Calculated properties

Within PBEsol on r²SCAN+rVV10 geometries, a free-standing (111) film of 5 cation layers cut from polar orthorhombic (Pca21) HfO2 (polar axis c, with 1 × (F⁻ added on the positive face and O replaced by F on the negative face) per 45 Å² cell) (remark: not checked against measurements) is found to have a surface formation energy (mean of both faces, relative to the crystal and free HF and H2O at 0 K) of 0.85 J m⁻², a relative energy (references: monoclinic P21/c bulk, free HF and free H₂O, 0 K) of 297.4 meV per cation, a bulk energy of the parent phase with respect to monoclinic P21/c bulk of 60.0 meV per cation, a reaction energy per pair of surface charges added to the bare film, consuming HF and releasing H₂O (negative = favorable) of -3.225 eV and a vacuum level on the side the polarization points toward minus that on the opposite side of 0.59 eV.

a free-standing (101) film of 6 cation layers cut from rutile (P42/mnm) TiO2 (in-plane lattice relaxed, with areas as cut, bare) was studied in r²SCAN+rVV10 (remark: not checked against measurements), where its surface formation energy (mean of both faces) equals 1.46 J m⁻² and its unsigned vacuum potential jump ΔV_vac between opposite faces equals 0.00 eV.

a vacuum-separated ZrO₂ (101) slab containing 8 cation planes and constructed from the non-centrosymmetric orthorhombic structure (space group Pca2_1) (c-axis polarization, per 37 Å² cell: 1 extra OH⁻ on the positive side, 1 extra H⁺ on the negative side) was studied in HSE06 on r²SCAN+rVV10 geometries (remark: not checked against measurements), where its surface formation energy (mean of both faces, relative to the crystal and free H2O at 0 K) equals 1.15 J m⁻², its energy measured from the monoclinic (P21/c) bulk and a reservoir of free H₂O at 0 K equals 396.5 meV per cation, its bulk energy of the parent phase with respect to monoclinic P21/c bulk equals 62.7 meV per cation and its reaction energy relative to the bare film per pair of charges added to the surfaces, with uptake of H₂O (negative if favorable) equals -2.890 eV.

a free-standing (001) film of 6 cation layers cut from monoclinic (P21/c) Hf0.5Zr0.5O2 (Hf and Zr in alternate planes, at -1.5% biaxial strain, bare) was studied in HSE06 on r²SCAN+rVV10 geometries (remark: not checked against measurements), where its surface formation energy (mean of both faces, relative to the equally strained crystal) equals 1.48 J m⁻², its total energy minus that of the strain-free bulk P21/c structure equals 414.8 meV per cation, its energy of the corresponding bulk at the same strain with respect to unstrained monoclinic (P21/c) bulk equals 18.3 meV per cation and its unsigned vacuum potential jump ΔV_vac between opposite faces equals 0.11 eV.

Within one-shot HSE06 on r²SCAN+rVV10 orbitals and geometries, a free-standing β-Ga₂O₃ (001) slab (C2/m phase) with 6 cation layers (orientation referred to a 12.2 Å × 3.0 Å × 5.8 Å cell, in-plane strain εxx = εyy = -2%, uncovered faces) (remark: not checked against measurements) is found to have a surface formation energy (mean of both faces, relative to the equally strained crystal) of 1.62 J m⁻², an energy relative to the bulk β (C2/m) phase without strain of 328.3 meV per cation and an energy of the equally strained crystal that it was cut from relative to the bulk β (C2/m) phase without strain of 27.6 meV per cation.

Within r²SCAN+rVV10//rev-vdW-DF2, the (100) surface of HfSi (space group Pnma) (outer planes as cut: Hf/Si/Si/Hf at depths of 0.0/0.9/1.5/2.4 Å, axes: 6.9 × 3.8 × 5.2 Å) (remark: not checked against measurements) is found to have a surface formation energy of 2.85 J m⁻².